Task: estimate the PBEsol+DMFT result for rhombohedral NbSe2H [R3m].
Answer: largest lasting moment of a d shell in the paramagnet 0.046 μB and largest instantaneous moment of a d shell 1.663 μB

Task: estimate the PBEsol+DMFT result for Ta2TiSi3C6 [P3m1].
Answer: largest lasting moment of a d shell in the paramagnet 0.058 μB, largest instantaneous moment of a d shell 1.465 μB and mass enhancement of the quasiparticles 1.022

Q: What does PBEsol+DMFT give for orthorhombic Sn2GaMn6Si3 [Cmmm] (under 16 GPa pressure)?
A: The largest lasting moment of a d shell in the paramagnet is 0.904 μB, the largest instantaneous moment of a d shell is 2.076 μB and the mass enhancement of the quasiparticles is 1.774.

Q: What does PBEsol+DMFT give for NiAuAg2 [R3m]?
A: The largest lasting moment of a d shell in the paramagnet is 0.520 μB, the largest instantaneous moment of a d shell is 1.026 μB and the mass enhancement of the quasiparticles is 2.776.